| Crystal | Symmetry | Method | Remark | Atomic volume [Å3/atom] |
|---|---|---|---|---|
| Mg5Sn2Ti | C222 | optB86b-vdW | - | 21.2 |
| Cl5F3Ni2 | Cm | r²SCAN | not the ground state; doubtful | 22.5 |